Simulation summary

TbPt₂Zn [No. 194] by PBE -> theoretical density 13.39 g/cm³, energy relative to the most stable decomposition products -40 meV per atom, total DOS at the Fermi energy 0.38 per eV per atom
Gd₂Pd₂Bi [No. 127] by r²SCAN -> theoretical density 10.57 g/cm³, energy relative to the most stable decomposition products 66 meV per atom, cohesive energy 4.59 eV atom⁻¹, total DOS at the Fermi energy 0.55 per eV per atom
Ho3Al2 [P42/mnm] by r²SCAN -> theoretical density 7.23 g/cm³, energy relative to the most stable decomposition products 19 meV per atom, total DOS at the Fermi energy 0.73 per eV per atom; vs experimental value: Ho3Al2 (phase not stated): density = 7.232 g/cm³ (X-ray density)
SbSeOF₇ [No. 2] by r2SCAN+D4 -> theoretical density 3.35 g/cm³, energy relative to the most stable decomposition products 88 meV per atom
Pr₈Mn₇O₂₄ [No. 2] by r2SCAN+U -> theoretical density 6.76 g/cm³, energy relative to the most stable decomposition products -15 meV per atom, total DOS at the Fermi energy 0.07 per eV per atom
Ca₃BN₃ [No. 63] by r²SCAN -> theoretical density 3.05 g/cm³, energy relative to the most stable decomposition products 177 meV per atom, cohesive energy 4.92 eV atom⁻¹
MgSb₂O₆ [No. 162] by PBE -> theoretical density 5.51 g/cm³, cohesive energy 4.50 eV atom⁻¹; vs experimental value: MgSb2O6 (byströmite, P42/mnm): density = 5.99 g/cm³ (calculated from X-ray cell)
La₂SnCl₂ [No. 164] by r2SCAN+rVV10 -> theoretical density 5.09 g/cm³, energy relative to the most stable decomposition products 24 meV per atom, cohesive energy 4.87 eV atom⁻¹